DFT results

[r2SCAN+rVV10] α-cristobalite SiO2(101) with 4.9 single silanols per nm², band of the Si-O stretch of OH bonded to Hf and Si (one mode per cell) at the reacting site after the step O-HfCl3* + H2Se → O-HfCl2(SeH)* + HCl (earlier: HfCl4 binds at O-H and loses Cl as HCl), 1.6 nm² cell (remark: not checked against measurements; the product may have lower forms): surface-normal component of the infrared intensity per cell = 53 km/mol
[HSE06] an O vacancy with added F near the interface of SiO2 on 4H-SiC(11-20), 0.6 Å into the amorphous SiO2 from interface 1 (remark: one site in one model): net spin moment of the cell at charge -1 = 0.00 Bohr magnetons, closest-neighbor bond length of the F atom, to Si, charge state -1 = 1.603 Å, IAO atomic charge of F for the defect in charge state -1 = -0.55 e
[r2SCAN] titanium monosilicide (Pnma), Y at the Si position (Y_Si) (remark: not checked against measurements): solution energy of Y relative to bulk Y and bulk Si = 4.75 eV
[r2SCAN+rVV10] Al₂O₃ (amorphous, 7.2 surface OH per nm²), Al atom (in C2H6Al; bonded to 2 C, and to 2 O of the surface) of the adsorbed product of the step O-H* + AlMe3 → O-AlMe2* + CH4, adsorption density 0.90 nm⁻² (remark: one small patch, and a learned potential made the glass; the surface is metastable, as it has a lower form; the product may have lower forms): interatomic distance between bonded Al and C atoms = 1.96 Å, shortest Al–O_surf bond distance = 1.81 Å, distance from Al to the farthest surface O atom bonded to it = 1.84 Å, height above the topmost non-hydrogen atom of the adsorbate-free surface = -0.4 Å
[PBEsol] hydroxylated m-HfO₂(1̄11) surface (OH coverage: 2.3 nm⁻² terminal, 2.3 nm⁻² bridging), band of the C-H stretch of CH3 bonded to Al and Hf (the higher in wavenumber of 2 such; one mode per cell) at the reacting site after the step O-H* + AlMe3 → O-AlMe2* + CH4, A_cell = 1.3 nm² (remark: not checked against measurements; the product may have lower forms): surface-normal component of the infrared intensity per cell = 9.1 km/mol
[HSE06 on r2SCAN geometries] amorphous multicomponent oxide with In, Ga and Zn cations in a mole ratio of 1:3:6, O atom (bonded to 1 Ga and 3 Zn; 2.59 Å from the defect) at an O vacancy holding one H (charge -1; as H on metal; the missing O was bonded to 1 In, 1 Ga and 2 Zn; nearest metals Zn at 1.9 Å, Zn at 2.0 Å, Ga at 2.0 Å, In at 2.2 Å and Zn at 2.8 Å) (remark: such values missed their lab check; a learned potential made the glass; it may ionize in a larger cell; metals trap two of the electrons, and in HSE06 such forms are almost never as stable as charge +1): oxygen-17 quadrupolar coupling C_Q = -1.81 MHz
[r2SCAN] Pd2Al3 (P-3m1), free-standing 3.1 nm thick (0001) film, 30 atomic layers, both faces Al-terminated and cut 1.02 Å above the next Pd layer (remark: this method missed its lab check on elements' work functions): workfunction ϕ = 4.35 eV
[r2SCAN+rVV10] ZrCl4 adsorbed on Ge(110), with one H on each top Ge atom, coverage 0.74 per nm², intact: adsorbate net charge from Bader analysis = -0.04 e, adsorption-induced vacuum level shift = 0.24 eV
[HSE06 ΔSCF on r2SCAN+rVV10 geometries] pristine Si₀.₅Ge₀.₅(100) with buckled dimers in a p(2×2) arrangement, O atom (bonded to 2 Si of the surface) of reacted N2O (split into N2 (with no bond to the surface) and O (on Si)), adsorption density 0.82 nm⁻² (remark: one random arrangement of the alloy; other products may be lower): O 1s core-level binding energy (CLBE, from the surface's pre-adsorption vacuum level, aligned to one measured peak) = 536.01 eV
[harmonic transition-state theory on r2SCAN+rVV10//rev-vdW-DF2] reaction Ni(CH2CHCH2)(Cp)* → Ni(cyclo[CCHCHCHCH])(CH2CHCH2)* + H* on Ni/Si-terminated NiSi(111) precovered with 7.8 Ni per nm², lateral cell area: 1.16 nm² (remark: the same calculation in rev-vdW-DF2 missed its lab check on clean surfaces' barriers; an adsorbed state may be short-lived; may be too fast, as any rise to the separated fragments isn't counted): log10 of the forward rate constant in s⁻¹ at 200 °C = 5.9, log10 of the forward rate constant in s⁻¹ at 300 °C = 7.1, log10 of the forward rate constant in s⁻¹ at 400 °C = 8.0
[r2SCAN] amorphous In-Zn oxide (In:Zn = 1:2), O atom (bonded to 3 In and 1 Zn; 3.34 Å from the defect) at interstitial H (charge -1; as a hydroxyl; nearest metals Zn at 2.4 Å, Zn at 2.4 Å, In at 2.6 Å, In at 2.7 Å and Zn at 2.7 Å) (remark: not checked against measurements; a learned potential made the glass; it may ionize in a larger cell; metals trap two of the electrons, and in HSE06 such forms are almost never as stable as charge +1; includes a lasting rearrangement of the glass; without the cell's charged background, about 0.2 eV higher per unit of positive charge; with the core hole its sign may differ): initial-state ΔBE(O 1s) vs. the O mean in the defect-free film = 0.02 eV, initial-state contribution to the O 1s binding energy shift, referenced to the same atom with no defect present = 0.34 eV
[PBEsol] 3C-silicon carbide, Sb-vacancy pair (Sb_Si–V_Si), most stable configuration on the diffusion path (remark: not checked against measurements): algebraically smallest eigenvalue of P_ij, the elastic dipole tensor, in the 0 charge state (positive if the crystal expands) = -22.8 eV, P_2 (q = 0), elastic dipole tensor eigenvalue with P_1 ≤ P_2 ≤ P_3 (positive for expansion) = 3.4 eV, elastic dipole tensor, max. principal value (q = 0, > 0 for expansion) = 12.1 eV